When Ru replacing vanadium (Ru<sub>V</sub>) (site 1 of 3) in pentavanadium octasulfide (V<sub>5</sub>S<sub>8</sub>) in C2/m, monoclinic (1 of 10 replaced) is calculated with HSE06, the DOS near E<sub>F</sub> (about ±0.4 eV) is 0.111 states/eV per atom, the spin polarization P close to the Fermi level is -6.31 %, the net spin magnetic moment per cell is 9.004 Bohr magnetons and the largest on-site spin moment is 1.742 Bohr magnetons. When Re replacing Nb (ReNb) (12-fold site) in Nb<sub>5</sub>Te<sub>4</sub> in I4/m, tetragonal (1 of 25 replaced) is calculated with r2SCAN, the substitution energy is -0.02 eV. We ran r2SCAN+D3(BJ) on As replacing Te (As<sub>Te</sub>) (site 4 of 4) in TaV<sub>3</sub>Te<sub>8</sub> in P-6m2, hexagonal (1 of 24 replaced) and found that its substitution energy is 0.55 eV. We ran optB88-vdW on SrCaTi2F12 in R-3m and found that its theoretical E<sub>gap</sub> is 4.46 eV.